Simulation summary

- uncoated RuAl(110) substrate, ordered monolayer of the carboxylic acid C7H5F9O2 (R-COOH → RCOO* + ½ H2, R = 1H,1H,2H,2H-perfluorohexyl), 3.19 molecules per nm², 2 per cell: optB88-vdW on rev-vdW-DF2 geometries (remark: this kind of calculation missed its lab check; r2SCAN+rVV10's magnetism here may be an artefact; such changes were mostly too negative; noisy by about 0.05 eV) work function shift ΔΦ on coating 0.88 eV
- cubic BN, Ce substitutional on B (CeB): r2SCAN number of unpaired spins in charge state +1 0.0, number of unpaired spins in charge state 0 1, on-site magnetic moment of Ce in the 0 charge state, integrated over the PAW sphere 0.89 μ_B
- amorphous indium-zinc oxide (5:1 In:Zn), O atom (bonded to 3 In and 1 Zn; 3.99 Å from the defect) at an O vacancy holding one H (charge -1; as H on metal; the missing O was bonded to 4 In; nearest metals In at 1.7 Å, In at 2.4 Å, In at 2.4 Å, In at 2.8 Å and Zn at 3.4 Å): LAK on r²SCAN geometries (remark: such values missed their lab check; a learned potential made the glass; metals trap two of the electrons, and in HSE06 such forms are almost never as stable as charge +1) ¹⁷O C_Q 1.70 MHz
- monoclinic ZrO₂, N–Sc defect pair (NO–ScZr), charge -1, spin 1/2, on the O site with 4 Zr at a mean 2.21 Å, about C1 symmetry, nucleus: N with 3 Zr at 2.15 to 2.21 Å and 1 Sc at 2.56 Å, part of the defect and with the most spin: HSE06 (remark: this charge is never the stable one) isotropic hyperfine parameter A_iso of ¹⁴N 15.5 MHz, ¹⁴N dipolar HFCC A_dip (A∥ = A_iso + 2A_dip) 35.6 MHz, ¹⁴N NQCC 6.15 MHz, electric field gradient asymmetry parameter 0.04, N↑ − N↓ in the atom's Voronoi cell 0.809 electrons, local s-channel spin population (PAW-sphere projection) 0.016 electrons